{"compound": "otherwise H-saturated Si(110)", "system": "reaction C2H2(g) → C2H2* (addition to dangling bonds; one C atom bonds to each site) at two top atoms that face each other across a trough (bare Si and bare Si), surface supercell of 1.25 nm²", "method": "RPBE//r2SCAN+rVV10", "remark": "not checked against measurements", "product energy referenced to the separated reactants [eV]": -2.28}
{"compound": "hydroxylated monoclinic HfO2(-111), with 2.3 terminal OH and 2.3 bridging OH per nm²", "system": "reaction O-H* + O-Zr(NMe2)3* → (O)2Zr(NMe2)2* + HNMe2 (later ligand exchange; following O-H* + Zr(NMe2)4 → O-Zr(NMe2)3* + HNMe2; the grafted Zr is bonded to two O of the surface), 1.31 nm² cell", "method": "RPBE//r2SCAN+rVV10", "remark": "not checked against measurements; other bonds change too", "reaction energy including product desorption [eV]": 0.62, "reaction energy to the adsorbed products, before desorption [eV]": 0.17, "product desorption energy [eV]": 0.45}
{"compound": "reaction AlCl₂* + NiCl₂* → AlCl₃* + NiCl* on the Al-terminated NiAl(100) surface", "method": "optB88-vdW//rev-vdW-DF2", "remark": "this method puts whole depositions too far uphill", "energy change of the surface reaction, each species adsorbed on its own [eV]": -0.18}
{"compound": "reaction SiH₂Cl₂* → SiHCl₂* + H* on Si-terminated CoSi₂(111) precovered with 1.8 PF₃ per nm²", "system": "A = 1.12 nm²", "method": "r2SCAN+rVV10//rev-vdW-DF2", "remark": "not checked against measurements", "energy change of the surface reaction, each species adsorbed on its own [eV]": -1.19}
{"compound": "reaction AlH* → Al* + H* on Al/Cu-terminated θ-CuAl2(101)", "method": "rev-vdW-DF2", "remark": "this method puts whole depositions too far uphill", "energy change of the surface reaction, each species adsorbed on its own [eV]": -0.29}
{"compound": "glassy Zr₂Al₂O₇", "system": "reaction Zr-O + HCl → Zr-Cl + H-O of one molecule with one Zr-O bond, one 2.17 Å Zr–O bond picked for a low transition state and a low product, attacked Zr bonded to 7 O, leaving O bonded to 1 Al and 2 Zr at 99° and 138° to the bond", "method": "r2SCAN on r2SCAN+rVV10 geometries", "remark": "the same calculation in r2SCAN+rVV10 missed its lab check on reaction energies; a learned potential made the glass; other bonds change too; the search is unsure in glasses with a metal; the molecule falls apart with no barrier; the attacked bond doesn't fully break", "energy of the product minus that of the free molecule plus the empty glass [eV]": 0.07}
{"compound": "splitting of Ni(PF₃)₄* into Ni(PF₃)₃* and PF₃* on the Ni₂Al₃(10-11) surface with aluminum as the outermost layer", "method": "optB88-vdW//rev-vdW-DF2", "remark": "this method puts whole depositions too far uphill; an adsorbate has partly split", "energy change of the surface reaction, each species adsorbed on its own [eV]": -2.40}
{"compound": "Co(CO)₃(NO) + O → Co(CO)₂(NO) + CO₂ reaction with all species adsorbed on Co(0001)", "method": "RPBE//rev-vdW-DF2", "remark": "this method puts whole depositions too far uphill; a ligand is bound by another atom than usual", "energy change of the surface reaction, each species adsorbed on its own [eV]": 0.36}
{"compound": "Si₃H₈(ads) → SiH₃SiH₂(ads) + SiH₃(ads) on the Si-terminated (111) surface of NiSi₂ at a PF₃ precoverage of 1.7 nm⁻²", "system": "A = 1.15 nm²", "method": "rev-vdW-DF2", "remark": "not checked against measurements; an adsorbed state may be short-lived", "energy change of the surface reaction, each species adsorbed on its own [eV]": -1.11}
{"compound": "EtCp* + O* → cyclo[C(CHCH₃)CHCHCHCH]* + OH* on Rh(100)", "method": "optB88-vdW//rev-vdW-DF2", "remark": "not checked against measurements", "energy change of the surface reaction, each species adsorbed on its own [eV]": -0.46}
{"compound": "CH₃N(CH₃)CH₂C(CH₃)O* → CH₃N(CH₃)CHC(CH₃)O* + H*, Al/Cu-terminated η2-CuAl(001), axes b < c < a", "method": "optB88-vdW//rev-vdW-DF2", "remark": "not checked against measurements", "energy change of the surface reaction, each species adsorbed on its own [eV]": 0.25}
{"compound": "reaction Zr(CH₂)(CH₃)* → Zr(CH₃)* + CH₂* on Al-terminated D0₂₃-ZrAl₃(110)", "method": "optB88-vdW//rev-vdW-DF2", "remark": "this method puts whole depositions too far uphill", "energy change of the surface reaction, each species adsorbed on its own [eV]": 0.13}
{"compound": "decomposition of adsorbed HCN to adsorbed CN and adsorbed H on silicon-terminated HfSi(210) (indexed with b < c < a)", "method": "r2SCAN+rVV10//rev-vdW-DF2", "remark": "not checked against measurements", "energy change of the surface reaction, each species adsorbed on its own [eV]": 0.24}
{"compound": "glassy TiO₂", "system": "reaction Ti-O + CH3OH → Ti-OCH3 + H-O of one molecule with one Ti-O bond, attack at the Ti of one TiO6 unit, 1.97 Å bond taken as typical, leaving O shared by 3 Ti at 102° and 145° to this bond", "method": "rev-vdW-DF2 on r2SCAN+rVV10 geometries", "remark": "the same calculation in r2SCAN+rVV10 missed its lab check on reaction energies; a learned potential made the glass; other bonds change too; the search is unsure in glasses with a metal; the attacked bond doesn't fully break", "energy of the product minus that of the free molecule plus the empty glass [eV]": 3.05}
{"compound": "glassy InGaZnO₄", "system": "reaction Ga-O + CH3OH → Ga-OCH3 + H-O of one molecule with one Ga-O bond, typical-bond average, N = 3", "method": "rev-vdW-DF2 on r2SCAN+rVV10 geometries", "remark": "the same calculation in r2SCAN+rVV10 missed its lab check on reaction energies; a learned potential made the glass; the search is unsure in glasses with a metal; many such bonds gave no path; at some sites the attacked bond doesn't fully break; at some sites it includes a lasting rearrangement of the glass", "energy of the product minus that of the free molecule plus the empty glass [eV]": 2.13}
{"compound": "the reaction CNH* → CN* + H* on Pt(111)", "method": "RPBE//rev-vdW-DF2", "remark": "not checked against measurements", "energy change of the surface reaction, each species adsorbed on its own [eV]": 0.74}